Simulation summary

## C2F3 → C2F2 + F (gas phase), parent molecule: trifluorovinyl radical
r2SCAN-D4//ωB97X-D3(BJ) results
remark: not checked against measurements
energy required to break the bond at T = 0 K: 3.56 eV

## reaction Ir(CO)(g) → Ir(g) + CO(g)
r2SCAN-D4//ωB97X-D3(BJ) results
remark: not checked against measurements
energy required to break the bond at T = 0 K: 3.14 eV

## the gas-phase dissociation IrMe(CO)3 → Ir(CO)3 + CH3
r2SCAN-D4//ωB97X-D3(BJ) results
remark: not checked against measurements
energy required to break the bond at T = 0 K: 2.56 eV

## gas-phase dissociation CuCl(C2Me2) → Cu(C2Me2) + Cl, C2Me2: 2-butyne
PBE0-D3(BJ)//ωB97X-D3(BJ) results
remark: not checked against measurements
energy required to break the bond at T = 0 K: 5.00 eV